Calculated properties

Q: What does HSE06 give for K₂YBiSe₂S₂ in P2/m, #10?
A: The calculated Eg is 2.70 eV.